DFT results

Zr3TiPd12 (P-3m1) was studied in HSE06 hybrid DFT, where its near-Fermi-level density of states (DOS, window half-width ≈ 0.4 eV) equals 0.187 states/eV per atom and its formation energy referenced to the P63/mmc phases of TiPd3 and ZrPd3 equals 5.841 meV atom⁻¹.

Sc4HfNi5 (P4/mmm) was studied in r2SCAN meta-GGA, where its near-Fermi-level density of states (DOS, window half-width ≈ 0.4 eV) equals 0.696 states/eV per atom.

Within DFT-LDA, Al2AsSb (C2/m) is found to have a near-Fermi-level density of states (DOS, window half-width ≈ 0.4 eV) of 0.380 states/eV per atom.

A neutral Rb interstitial in CsRbHgF6 (P3m1) (27-atom cell) was studied in r2SCAN meta-GGA (remark: doubtful: the average over energy may be far from the value at the Fermi level itself, and can even change the other way), where its near-Fermi-level density of states (DOS, window half-width ≈ 0.4 eV) equals 0.564 states/eV per atom.